Computed values

With SevenNet-l3i5 (machine-learned potential), we obtain for Ga$_{4}$PAs$_{3}$ (Amm2) (+2.4% strain applied along the [100] axis) an energy relative to the unstrained structure of 3.483 meV per atom and a tension-positive uniaxial stress of 2.041 GPa. With DFT-PBE, we obtain for TaRu$_{3}$ (Pm$\bar{3}$m) a density of states within about 0.2 eV of the Fermi energy of 1.148 states/eV per atom, a mean magnitude of the group velocity on the Fermi surface of 4.701 10⁵ m/s, a G$_{H}$ of 130.4 GPa, a modulus of elasticity (Hill average) of 338.2 GPa, an elastic constant C$_{11}$ of 392.3 GPa and an elastic constant C$_{12}$ of 220.5 GPa.